Computed values

a-InGaZnO₄ (cooling rate 3 K/ps), O atom (bonded to 2 In and 2 Zn; 3.64 Å from the defect) at interstitial H (charge -1; as H on metal; nearest metals In at 1.9 Å, In at 2.0 Å, Ga at 2.7 Å, Ga at 2.8 Å and Zn at 3.0 Å); LAK on r2SCAN geometries (remark: such values missed their lab check; a learned potential made the glass; usually not the lowest form at this charge); nuclear quadrupole coupling constant C_Q of ¹⁷O: 3.60 MHz